Calculated properties

PET-OMat-S (machine-learned potential) predicts that Ca₂GaSr (space group P4/mmm) has a polycrystalline shear modulus in the Voigt-Reuss-Hill approximation of 13.40 GPa, a Young's modulus (Voigt–Reuss–Hill average) of 33.37 GPa, a single-crystal elastic constant C11 of 40.99 GPa, a single-crystal elastic constant C12 of 15.95 GPa, a single-crystal elastic constant C13 of 12.73 GPa and a single-crystal elastic constant C33 of 33.00 GPa.